Calculated properties

formula; space group; theory; ΔH_f [eV per atom]
monoclinic Cl8K2Pb; No. 12; r2SCAN+rVV10; -1.28
rhombohedral MgNi9Y2; No. 160; r²SCAN; -0.31
orthorhombic InPd2Si; No. 59; r²SCAN; -0.53
rhombohedral Co2Ni7Sc3; No. 166; r²SCAN; -0.34
orthorhombic CuMgZn; No. 74; r²SCAN; -0.21
monoclinic MnO4Rb3; No. 5; r2SCAN+U; -1.74
monoclinic Mg5MnS6; No. 12; r²SCAN; -1.57
MgIn6WO12; P-1; r2SCAN+U; -2.02
tetragonal B2Co2Pr; No. 139; r²SCAN; -0.44
monoclinic Au8Bi3Sn3; No. 12; r²SCAN; -0.01
monoclinic C12H19N3O5; No. 5; r2SCAN+rVV10; -0.35
cubic BiCo6Y12; No. 204; r²SCAN; -0.20
tetragonal As4Ba4Mn; No. 137; r2SCAN+rVV10; -1.15
orthorhombic B2CSc; No. 55; r²SCAN; -0.66
type-I clathrate Ba4Si23; -; r²SCAN; -0.13
monoclinic Ni2SZr4; No. 12; r²SCAN; -0.76
KErIn2Br6; R3; r2SCAN+rVV10; -1.52
hexagonal N2Sc3Si; No. 194; r²SCAN; -1.65
tetragonal AcBiO4; No. 88; r²SCAN; -2.14
hexagonal RuTc; No. 187; r²SCAN; -0.07
monoclinic Cl4F2Ga2Hf; No. 12; r2SCAN+rVV10; -2.05
tetragonal InMoPt6; No. 123; r²SCAN; -0.36
monoclinic AsCK2O7P; No. 11; r²SCAN; -1.91
Y3Ga5SnO14; P321; r²SCAN; -2.63
orthorhombic Rb2SnZn; No. 63; r²SCAN; -0.23
cubic RuW3; No. 223; r²SCAN; 0.11
tetragonal B2BaC2; No. 140; r²SCAN; -0.30
CeAcS3; Pnma; r2SCAN+rVV10; -2.50
orthorhombic Ba2InO5Tl; No. 46; r²SCAN; -2.06
monoclinic BaLaN4Tc; No. 11; r²SCAN; -0.99
Hf3Ni7P4; C2/m; r²SCAN; -0.93
monoclinic Cl2N2S3; No. 4; r2SCAN+rVV10; 0.13